Calculated properties

1. RbSbB2O6 in Cc, No. 9: DFT-r2SCAN density ρ 4.21 g/cm^3, decomposition energy (negative if stable) -3 meV/atom, E_coh per atom 5.48 eV atom⁻¹
2. Li2CN2 in I4/mmm: r²SCAN+rVV10 density ρ 1.56 g/cm^3, decomposition energy (negative if stable) -354 meV/atom, E_coh per atom 4.89 eV atom⁻¹; vs observed: density 1.51 g/cm³ (tetragonal)
3. SrPd2Cd2 in Pnma, No. 62: DFT-r2SCAN density ρ 7.63 g/cm^3, decomposition energy (negative if stable) 28 meV/atom, E_coh per atom 2.94 eV atom⁻¹, DOS at the Fermi level 0.34 per eV per atom
4. ScCuAs2 in P4/nmm, No. 129: DFT-PBEsol density ρ 6.57 g/cm^3, DOS at the Fermi level 0.27 per eV per atom
5. SrTl2In2 in I4/mmm, No. 139: DFT-PBEsol density ρ 8.02 g/cm^3, DOS at the Fermi level 0.42 per eV per atom
6. NaBaIr4As4 in Cmmm: r²SCAN+rVV10 density ρ 9.94 g/cm^3, decomposition energy (negative if stable) 3 meV/atom, E_coh per atom 5.18 eV atom⁻¹, DOS at the Fermi level 0.27 per eV per atom
7. InGa2AsP2 in C2, No. 5: r²SCAN+rVV10 density ρ 4.80 g/cm^3, decomposition energy (negative if stable) 39 meV/atom, E_coh per atom 3.57 eV atom⁻¹
8. Sb(SO4)F in Cc, No. 9: DFT-r2SCAN density ρ 3.56 g/cm^3, decomposition energy (negative if stable) -19 meV/atom, E_coh per atom 4.13 eV atom⁻¹
9. Be2TiN2 in P-3m1: r²SCAN+rVV10 density ρ 4.13 g/cm^3, E_coh per atom 5.74 eV atom⁻¹, DOS at the Fermi level 0.214 per eV per atom
10. MgZnGa in Pnma, No. 62: DFT-r2SCAN density ρ 5.06 g/cm^3, E_coh per atom 2.14 eV atom⁻¹, DOS at the Fermi level 0.245 per eV per atom
11. double perovskite Ba2MgMoO6: r²SCAN+rVV10 density ρ 6.21 g/cm^3, decomposition energy (negative if stable) -49 meV/atom, E_coh per atom 5.90 eV atom⁻¹
12. ordered GeI0.5Cl3.5 in R3m, No. 160: rev-vdW-DF2 density ρ 2.37 g/cm^3, decomposition energy (negative if stable) 37 meV/atom
13. KGe2I5 in I4/mcm, No. 140: r²SCAN+rVV10 density ρ 4.66 g/cm^3, decomposition energy (negative if stable) 55 meV/atom, E_coh per atom 2.64 eV atom⁻¹
14. SrVO3F in Pnma, No. 62: DFT-r2SCAN density ρ 3.71 g/cm^3, E_coh per atom 5.79 eV atom⁻¹
15. La2Ge5Si in Amm2: r²SCAN+rVV10 density ρ 6.48 g/cm^3, E_coh per atom 4.68 eV atom⁻¹, DOS at the Fermi level 0.381 per eV per atom
16. La3SiH4 in P4/mmm, No. 123: DFT-r2SCAN density ρ 5.32 g/cm^3, decomposition energy (negative if stable) 25 meV/atom, E_coh per atom 3.96 eV atom⁻¹, DOS at the Fermi level 0.30 per eV per atom
17. LuNbB4 in P6/mmm, No. 191: DFT-r2SCAN density ρ 8.63 g/cm^3, decomposition energy (negative if stable) -35 meV/atom, E_coh per atom 6.79 eV atom⁻¹, DOS at the Fermi level 0.16 per eV per atom
18. fresnoite-type Sr2TiGe2O8: DFT-r2SCAN density ρ 4.28 g/cm^3, E_coh per atom 5.63 eV atom⁻¹
19. Ca2PdTiO6 in C2/m, No. 12: DFT-r2SCAN density ρ 4.95 g/cm^3, decomposition energy (negative if stable) 50 meV/atom, E_coh per atom 5.52 eV atom⁻¹
20. RbBr3 in P4/mmm: r²SCAN+rVV10 density ρ 3.33 g/cm^3, decomposition energy (negative if stable) 77 meV/atom, E_coh per atom 2.30 eV atom⁻¹
21. LiAl2VN4 in Pmn2_1, No. 31: DFT-r2SCAN density ρ 3.26 g/cm^3, decomposition energy (negative if stable) 34 meV/atom, E_coh per atom 5.36 eV atom⁻¹
22. La2SnS4 in I-42d, No. 122: DFT-r2SCAN density ρ 5.16 g/cm^3, E_coh per atom 5.16 eV atom⁻¹
23. potassium tritelluride in Pnma, No. 62: DFT-r2SCAN density ρ 4.00 g/cm^3, decomposition energy (negative if stable) -30 meV/atom, E_coh per atom 2.57 eV atom⁻¹
24. rock-salt LaAs in Fm-3m: DFT-r2SCAN density ρ 5.96 g/cm^3, decomposition energy (negative if stable) -270 meV/atom, E_coh per atom 5.24 eV atom⁻¹; vs observed: cohesive energy 1039 kJ/mol (heats of formation)
25. KPCl6 in R-3, No. 148: r²SCAN+rVV10 density ρ 2.45 g/cm^3, decomposition energy (negative if stable) 33 meV/atom, E_coh per atom 2.70 eV atom⁻¹
26. NbReB2 in Amm2, No. 38: DFT-r2SCAN density ρ 11.80 g/cm^3, decomposition energy (negative if stable) 107 meV/atom, E_coh per atom 7.10 eV atom⁻¹, DOS at the Fermi level 0.41 per eV per atom
27. AgScS2 in R3m, No. 160: r²SCAN+rVV10 density ρ 4.38 g/cm^3, decomposition energy (negative if stable) 11 meV/atom, E_coh per atom 4.81 eV atom⁻¹
28. Ra2NiPt in P-3m1, No. 164: DFT-r2SCAN density ρ 9.46 g/cm^3, decomposition energy (negative if stable) 180 meV/atom, E_coh per atom 3.62 eV atom⁻¹, DOS at the Fermi level 0.39 per eV per atom
29. ZrTaTe6 in P2_1/m, No. 11: r²SCAN+rVV10 density ρ 7.60 g/cm^3, decomposition energy (negative if stable) 22 meV/atom, E_coh per atom 4.23 eV atom⁻¹, DOS at the Fermi level 0.24 per eV per atom
30. CdInGaTe4 in I-4, No. 82: r²SCAN+rVV10 density ρ 5.74 g/cm^3, decomposition energy (negative if stable) -3 meV/atom, E_coh per atom 2.89 eV atom⁻¹
31. Y3GeC in Pm-3m, No. 221: DFT-r2SCAN density ρ 5.24 g/cm^3, decomposition energy (negative if stable) 49 meV/atom, E_coh per atom 5.43 eV atom⁻¹, DOS at the Fermi level 0.43 per eV per atom
32. Tl2CdGeTe4 in I-42m, No. 121: r²SCAN+rVV10 density ρ 7.24 g/cm^3, decomposition energy (negative if stable) -14 meV/atom, E_coh per atom 2.84 eV atom⁻¹